Simulation summary

compound & symmetry & experimental value & method & result \\
\hline
RhF3 & Pnma & RhF3 (R-3c): formation enthalpy = -143.6 kcal/mol (298 K) & r²SCAN & formation enthalpy -1.79 eV/atom \\
Cs2ThMo3O12 & Pnnm & - & r²SCAN & thorium electric field gradient (Vzz) -17.1 ×10²¹ V/m²; Th-site field-gradient asymmetry parameter 0.47; Th quadrupolar coupling constant CQ (absolute value) 1284 MHz; highest pure quadrupole resonance frequency of thorium 371 MHz \\